Calculated properties

Crystal, Case, Method, Remark, Total spin moment in charge state -1 [μ_B], "Closest-neighbor bond length of the N atom, to C, charge state -1 [Å]", IAO partial charge on N (charge state -1) [e]
N on Si's site near the interface of SiO2 on the polar faces of 4H-SiC, "0.6 Å into the 4H-SiC from interface 2, the C face, (000-1), of 4H-SiC against SiO2, at a site bonded to 4 C", DFT-HSE06, one site in one model, 0.00, 1.503, -0.81